Computed values

## α-cristobalite SiO2(101) with 4.9 single silanols per nm², reaction O-H* + O-SiH3* → (O)2SiH2* + H2 (later ligand exchange; following O-H* + SiH3(NiPr2) → O-SiH3* + HNiPr2; the grafted Si is bonded to one O of the surface), 1.63 nm² cell
HSE06-D3(BJ)//r2SCAN+rVV10 with a ωB97M-V cluster correction results
remark: not checked against measurements
energy of reaction including desorption of the gaseous product: -0.61 eV
ΔE_r to the adsorbed state, before desorption: -0.67 eV
energy change on desorption of the product molecule (adsorbed → gas): 0.06 eV

## nitrogen on the oxygen site near the SiO2/Si3N4 interface, 5.2 Å deep in the a-SiO2 layer measured from interface 2, bonded to 2 Si
HSE06 hybrid DFT results
remark: one site in one model
total spin magnetisation in charge state +1: 0.00 μB
minimum bond length at the N atom (N–O bond), charge state +1: 1.583 angstrom
Q(N) from IAO analysis, charge state +1: -0.66 e

## single Y adatom on diamond(111) with one H on each top C atom
r2SCAN+rVV10 results
closest H separation at the diffusion saddle point (lowest-barrier hop): 3.00 angstrom
adatom height at the transition state of the easiest hop, relative to the clean surface's outermost atom: 2.74 angstrom
net Bader charge at the saddle point of the lowest-energy hopping path: 0.12 e
abs(m_s) of the adatom from Hirshfeld partitioning, saddle point of the lowest-barrier hop: 0.90 μB

## the reaction IrF6* → IrF5* + F* on Si-terminated IrSi(011) (axes b < a < c) precovered with 3.8 N(CH3)2 per nm², 1.57 nm² cell
harmonic transition-state theory on RPBE//rev-vdW-DF2 results
remark: the layer rearranges into a higher form than its reference, and a lower one may exist; any barrier to entering the layer is left out; may be too fast, as any rise to the separated fragments isn't counted
log10 of the unblocked reaction probability per gas-surface encounter at 300 °C (no blocking by the layer): 0.0

## WO3 (amorphous), reaction W-O + H2S → W-SH + H-O of one molecule with one W-O bond, for one representative 1.81 Å W–O bond, attacked W coordinated by 4 O, leaving O by 2 W, W–O–W angle 124°
PBE0-D3(BJ) on r2SCAN+rVV10 geometries results
remark: a learned potential made the glass; its cells are open ones, with large voids
calculated Γ-point band gap of the cell before the molecule is introduced: 4.34 eV
calculated zone-centre energy gap of the cell before the neighbouring molecule reacts: 3.76 eV

## adsorbed Ir monomer at a type-B step (triangular microfacet) on Pd(111)
transition-state theory on r2SCAN+rVV10 with PBEsol's prefactor results
remark: this method missed its lab check on barriers; the adatom is metastable, as it's lower once it enters or rearranges the surface; the slab's magnetism may be an artefact; only a scale, as the barrier is under 3 kT
rate constant k(100 °C) per path for terrace hops: 1.3e+11 s⁻¹
rate constant k(250 °C) per path for terrace hops: 3e+11 s⁻¹
rate constant k(400 °C) per path for terrace hops: 4.6e+11 s⁻¹

## a-InGaZnO (In:Ga:Zn = 1:1:2), O atom (bonded to 2 Ga and 1 Zn; 3.41 Å from the defect) at an O vacancy (charge +2; the missing O was bonded to 1 Ga and 2 Zn; nearest metals Zn at 2.4 Å, Zn at 2.5 Å, Ga at 3.0 Å, Zn at 3.1 Å and Ga at 3.3 Å)
LAK on r2SCAN geometries results
remark: such values missed their lab check; a learned potential made the glass
¹⁷O quadrupole coupling C_Q (eQV_zz/h): 4.80 MHz

## amorphous Ga-Zn oxide (Ga:Zn = 1:1), 90 O atoms, defect-free, quenched sample 6
r2SCAN with semicore states results
remark: such values missed their lab check; a learned potential made the glass
all-site mean magnitude of C_Q (e²qQ/h) for ¹⁷O: 4.33 MHz
mean absolute ¹⁷O quadrupolar coupling constant C_Q over the 66 sites coordinated by 3 metal atoms: 4.92 MHz
mean absolute ¹⁷O quadrupolar coupling constant C_Q over the 24 sites coordinated by 4 metal atoms: 2.73 MHz

## Al(dmap)I adsorbed on Al/Cu-terminated θ-CuAl2(101), dmap: 1-dimethylamino-2-propoxide
RPBE//rev-vdW-DF2 results
remark: the same calculation in rev-vdW-DF2 missed its lab check
E_f vs. Al(s), CH4(g), H2O(g), NH3(g), HI(g) and H2(g): 3.00 eV

## pristine TiN(100), ordered monolayer of the phosphonic acid C12H24F3O3P (R-PO(OH)2 → RPO3H* + ½ H2, R = 12,12,12-trifluorododecyl), surface density 3.2 molecules per nm², 2 in each cell
r2SCAN+rVV10 on rev-vdW-DF2 geometries results
remark: this kind of calculation missed its lab check; such changes were mostly too negative
work function shift ΔΦ on coating: 1.62 eV

## Mo (space group Im-3m, #229), Ta randomly substituted for Mo, c = 25.0/100 per lattice site
DFT (PBEsol) results
g(E_F), electronic density of states per atom at the Fermi level: 0.47 states/(eV atom)

## unsupported 6-cation-layer slab model of the rutile (P42/mnm) TiO2 (101) surface, each face: 1 O sites substituted by 2 Cl per site, 2×1 cell, 50 Å²
r2SCAN+rVV10 results
remark: not checked against measurements; the k-mesh can miss a band edge
ionisation potential averaged over the two faces: 8.14 eV
E_ea averaged over the two sides: 5.78 eV
calculated band gap (counting any surface states): 2.37 eV

## an isolated pair of neutral Re and Ir atoms, lowest electronic state found, classical scattering by the repulsive part of the potential, by centre-of-mass energy
scalar-relativistic r2SCAN results
remark: not checked against measurements
diffusion cross-section Q⁽¹⁾ at E = 100 eV: 5.16 Å²
diffusion cross-section Q⁽¹⁾ at E = 300 eV: 3.58 Å²
diffusion cross-section Q⁽¹⁾ at E = 1000 eV: 2.19 Å²
diffusion cross-section Q⁽¹⁾ at E = 3000 eV: 1.30 Å²

## bare Al(111), F atom (in F4Mo; bonded to Mo) of reacted MoF6 (split into F4Mo (on Al) and 2 × F (on Al)), coverage 0.91 per nm²
RPBE ΔSCF on r2SCAN+rVV10 geometries results
remark: not checked against measurements; other products may be lower
BE(F 1s) + Φ(adsorbate-free surface) − BE(F 1s, F bonded to Mo in MoF6 gas): -5.18 eV

## Si(100)-(2×1), with one OH and one H on each dimer, and every OH on the same side of the row, reaction O-H* + O-AlMe(OiPr)* → (O)2Al(OiPr)* + CH4 (later ligand exchange; following O-H* + AlMe2(OiPr) → O-AlMe(OiPr)* + CH4; the grafted Al is bonded to one O and one OH of the surface), 1.18 nm² cell
transition-state theory on rev-vdW-DF2//r2SCAN+rVV10 results
remark: r2SCAN+rVV10 missed its lab check on barriers
log₁₀[k(100 °C)/s⁻¹] for the barrier-crossing step: 3.5
log₁₀[k(200 °C)/s⁻¹] for the barrier-crossing step: 5.4
log₁₀[k(300 °C)/s⁻¹] for the barrier-crossing step: 6.7
log₁₀[k(400 °C)/s⁻¹] for the barrier-crossing step: 7.6

## pre-reactive complex for gas-phase ligand exchange between W(CH3)3Cl3 and Al(CH3)3 to form W(CH3)4Cl2 and Al(CH3)2Cl, singlet spin state
r2SCAN-D4//ωB97X-D3(BJ) results
remark: not checked against measurements
enthalpy relative to the separated reactants at 298 K: -36.5 kJ mol⁻¹